Compound  Symmetry  Case  Functional  Remark  Surface energy σ [J/m2]
ZnOsSi  Fdd2  (010)-oriented surface  r2SCAN  -  1.9
NiO2  Fd-3m  (111)-oriented surface, no spin  r²SCAN+U  may be polar  1.8
Pd7Se2  P21/c  (10-2) surface  r2SCAN  -  0.9
Hf22UMgO24N16  P1  (010)-oriented surface  r2SCAN  may be polar  1.3
TaAgO3  C2/m  (110)-oriented surface  r2SCAN  -  0.8
Au3IrZr2  Amm2  (100)-oriented surface  r2SCAN  -  1.4
ScHfCo6B4  Pmmm  (110) surface  r2SCAN  -  2.5
Si3As2H6  I213  (301) surface  r2SCAN  -  0.3
Y2SrGe4O12  P4/nbm  (110)-oriented surface, another cut  r2SCAN  may be polar  1.6
Ga4Pt3Cs  P4/mmm  (001)-oriented surface  r2SCAN  -  0.3
Sn2Zn2AsP3  C2  (20-1)-oriented surface  r2SCAN  may be polar  0.9
In4Bi2S9  P2_1/m  (001)-oriented surface  r²SCAN+rVV10  -  0.6
NiSb2O4  P42/mbc  (110) surface  r²SCAN+U  -  0.3
TiP2  I4/mcm  (110) surface  r2SCAN  -  1.2
L21 FeCo2Si  -  (210)-oriented surface  r2SCAN  -  2.7
SnGeTe2  Pm  (111)-oriented surface  r²SCAN+rVV10  -  0.4